Task: estimate the r²SCAN on HSE06 geometries result for N on C's site next to a vacancy of Si in 3C-SiC (F-43m) (3C polytype, charge 0, spin 3/2, about C3v symmetry, nucleus: Si with 4 C at 1.84 to 1.90 Å, 1.84 Å from the atom with the most spin, mean of 6 alike) (remark: a state with opposed spins is lower; not HSE06's ground state; the isotropic part lacks core polarization).
Answer: isotropic hyperfine constant a(²⁹Si) 11.0 MHz and anisotropic part b of the silicon-29 hyperfine interaction (where A∥ = a + 2b) 0.16 MHz